At the DFT-PBEsol level, tetragonal Nb₃WRh₄Ni₈ [I4/mmm, #139] shows an atomic volume of 12.7 Å^3/atom. According to HSE12, orthorhombic BaNiGa₂ [Cmcm, #63] has a DOS near EF (about ±0.4 eV) of 0.393 states/eV per atom. According to DFT-PBEsol, a S atom occupying an O lattice site (site 4 of 6) in monoclinic Ca₂LaRuO₆ [Pc, #7] (1/24 substitution) (remark: not the ground state) has a calculated widest gap in the density of states around EF of 0.249 eV and a calculated HOMO-LUMO gap of 0.249 eV. At the r2SCAN+rVV10 level, orthorhombic CaMnOS(100) surface [Cmc2₁, #36] (9.4 Å thick film) (remark: not the ground state) shows a calculated bandgap of 1.41 eV. According to vdW-DF2, Co substituting for Ni in NbNiB [P-62m] (1 in 9) has a DOS near EF (about ±0.4 eV) of 0.613 states/eV per atom, a DOS spin polarization near EF of -2.37 %, a total spin moment ms of the cell of 0.919 Bohr magnetons and a highest spin magnetic moment among all atomic sites of 0.679 Bohr magnetons. At the HISS level, orthorhombic PbClBr(110) surface [Pnma, #62] (7.8 Å thick film) shows a calculated lowest direct band-gap energy E_dir of 4.620 eV. At the DFT-HSE06 level, a Mo atom occupying an In lattice site in indium phosphide (1/16 substitution) (remark: doubtful: a missing or small moment may come from starting with too little spin, or none) shows a total spin moment ms of the cell of 1 Bohr magnetons and a highest spin magnetic moment among all atomic sites of 0.799 Bohr magnetons. According to SevenNet-l3i5 (machine-learned potential), monoclinic RbMn₃Cr₂S₈ [C2/m, #12] has a S-wave velocity of the polycrystalline material of 2.518 km s⁻¹ and a ΘD (elastic) of 306.2 K. According to SevenNet-0 (machine-learned potential), tetragonal CeRh₂Ge₂(100) surface [I4/mmm, #139] (8.2 Å thick film) has a surface energy σ of 1.14 J/m^2. At the DFT-r2SCAN level, orthorhombic Cu₂SiTe₃(100) surface [Imm2, #44] (6.3 Å thick film) shows an average nearest-neighbour interatomic distance of 2.496 Å, a slab thickness between the outermost nuclei of 4.685 Å and a minimum nearest-neighbour distance of 2.324 Å. At the DFT-r2SCAN level, TiCu2 [P63/mmc] shows a net magnetic moment μ of 0.56 μ_B/atom. According to HISS+SOC, the (001) surface of SrPo [Fm-3m] (16.9 Å film) has an ionization potential (IP) of 4.16 eV. At the DFT-HSE06 level, tetragonal Ni₇Al(100) surface [I4/mmm, #139] (8.7 Å thick film) (remark: doubtful: the cells may be in different spin or electronic states, so their differences needn't come from the stated change) shows a WF of 4.32 eV. At the DFT-r2SCAN level, rhombohedral CsCrTe₂(112̄0) surface [R3̄m, #166] (6.2 Å thick film) shows a net magnetic moment μ of 0.75 μ_B/atom. At the vdW-DF2 level, trigonal Ru₂Co₅Ni₃ [P3m1, #156] (remark: doubtful: it includes the strain energy of another functional's geometry) shows a formation energy from the elements of 0.21 eV/atom. At the DFT-PBEsol level, cubic VMo₃ [Fm3̄m, #225] shows a stiffness matrix element C44 of 91.40 GPa, a Poisson's ratio νH in the Hill approximation of 0.312, a longitudinal wave velocity of the polycrystalline aggregate of 6.580 km s⁻¹, a S-wave velocity of the polycrystalline material of 3.442 km s⁻¹ and a ΘD (elastic) of 468.0 K. According to mBEEF, O substituting for N (site 2 of 8) in In3GaAl4N8 [P3m1] (1 in 32) (remark: doubtful: it includes the strain energy of another functional's geometry) has a substitutional energy of -1.81 eV. At the DFT-HSE06 level, cubic ZrNH(110) surface [F4̄3m, #216] (5.3 Å thick film) shows a calculated bandgap of 1.97 eV. At the DFT-PBEsol level, tetragonal BaPtGa₃(100) surface [I4mm, #107] (6.7 Å thick film) shows a WF of 3.53 eV. At the AM05 level, a Cd atom occupying a Bi lattice site (next to 8 Bi and 4 Sr) in tetragonal SrCaBi₆ [P4/mmm, #123] (1/24 substitution) (remark: doubtful) shows a DOS near EF (about ±0.4 eV) of 0.519 states/eV per atom. According to DFT-HSE06, a neutral vacant Sn site in monoclinic Pd₄Cu₃Sn₂ [C2/m, #12] (supercell size: 36 atoms) has a DOS near EF (about ±0.4 eV) of 0.252 states/eV per atom. At the DFT-HSE06 level, rhombohedral InMn₂GaO₆ [R3, #146] (remark: doubtful) shows a calculated widest gap in the density of states around EF of 1.416 eV. At the DFT-r2SCAN level, tetragonal Ti₂Ni₅Pd [I4/mmm, #139] (remark: doubtful: the average over energy may be far from the value at the Fermi level itself, and can even change the other way) shows a DOS near EF (about ±0.4 eV) of 0.738 states/eV per atom. According to MACE-MPA-0 (machine-learned potential), a neutral Mg vacancy (site 1 of 3) in Mg3ZrIr4 [P4/mmm] (32-atom cell, from the pure elements) has an energy of formation of 3.48 eV.